DFT results

formula; system; theory; remark; E_rem, lowest value among the sites found, any ligands sourced from the surface [eV]
hydroxylated monoclinic ZrO2(-111), with 4.5 bridging OH per nm², after adsorbing 4.5 HCl per nm²; removal of one surface atom as H2O(g), 1.33 nm² cell; RPBE//r2SCAN+rVV10; "not checked against measurements; a rebuilt layer, which a real surface needn't reach; an upper bound"; 0.50
Si(100)-(2×1), with one H on each dimer atom, after replacing 3.4 H per nm² by Br; removal of one surface atom as SiBr2(g), 1.18 nm² cell; r2SCAN+rVV10; "not checked against measurements; an upper bound"; 6.11
initially bare Cu(110), after adsorbing 16.7 F per nm²; removal of one surface atom as CuF2(g), 0.72 nm² cell; r2SCAN+rVV10; "not checked against measurements; a rebuilt layer, which a real surface needn't reach; an upper bound"; 3.25
Si₀.₅Ge₀.₅(100)-(2×1) surface with one Cl on each dimer atom, after F has replaced 6.5 Cl per nm²; removal of one surface atom as GeF4(g), in-plane supercell area: 1.23 nm2; rev-vdW-DF2//r2SCAN+rVV10; "not checked against measurements; a rebuilt layer, which a real surface needn't reach; an upper bound; one random arrangement of the alloy"; 5.83
AlN(10-10), with one OH on each top Al and one H on each top N, after replacing 4.3 OH per nm² by Cl; removal of one surface atom as AlCl3(g), in-plane supercell area: 0.93 nm2; rev-vdW-DF2//r2SCAN+rVV10; "not checked against measurements; an upper bound; the starting surface has a lower form"; 6.31
initially bare a-InGaZnO₄ after replacement of 7.7 O/nm² with Cl (2 Cl per O replaced); removal of one surface atom as ZnCl2(g), in-plane supercell area: 1.16 nm2; RPBE//r2SCAN+rVV10; "not checked against measurements; a rebuilt layer, which a real surface needn't reach; an upper bound; one patch of a glass that a learned potential made"; 0.71
initially bare Ru(0001), after adsorbing 15.9 S per nm²; removal of one surface atom as Ru(g), 0.76 nm² cell; rev-vdW-DF2//r2SCAN+rVV10; "not checked against measurements; a rebuilt layer, which a real surface needn't reach; an upper bound"; 7.47
F adsorbed on clean TiN(100), coverage 8.4 nm⁻²; removal of one surface atom as TiF4(g), in-plane supercell area: 0.71 nm2; rev-vdW-DF2//r2SCAN+rVV10; "not checked against measurements; an upper bound"; 3.19
initially bare NiAl(110), after adsorbing 4.3 F per nm²; removal of one surface atom as NiF2(g), 0.92 nm² cell; r2SCAN+rVV10; "not checked against measurements; a rebuilt layer, which a real surface needn't reach; an upper bound"; 5.76
monolayer MoS₂ with 5.7 H per nm² adsorbed; removal of one surface atom as SH(g), in-plane supercell area: 1.40 nm2; RPBE//r2SCAN+rVV10; "not checked against measurements; an upper bound; this coverage is unstable against its neighbours, or a lower structure was missed"; -0.43
Ir(100) surface carrying 13.6 adsorbed hydrogen atoms per nm², with no termination before adsorption; removal of one surface atom as Ir(g), in-plane supercell area: 1.18 nm2; r2SCAN+rVV10; "not checked against measurements; an upper bound"; 8.77
amorphous Si₃N₄ with NH₂ and NH (rearranged, 3.4 HF adsorbed per nm²); removal of one surface atom as NH3(g), in-plane supercell area: 1.16 nm2; r2SCAN+rVV10; "not checked against measurements; a rebuilt layer, which a real surface needn't reach; an upper bound; one patch of a glass that a learned potential made"; 1.52